First-principles data

At the LDA on r2SCAN+rVV10 geometries level, bulk layered hexagonal (P63/mmc) ZnO (remark: not checked against measurements) shows a formation energy E_f with respect to bulk wurtzite (P63mc) of 123.7 meV per cation.